| formula | symmetry | functional | result |
|---|---|---|---|
| WSeO6 | P4/mmm | GGA-PBE | density of states within about 0.2 eV of the Fermi level 0.464 states/eV per atom |
| PtMo | P-6m2 | PW91 | density of states within about 0.2 eV of the Fermi level 0.797 states/eV per atom; mean Fermi velocity 5.469 10⁵ m/s |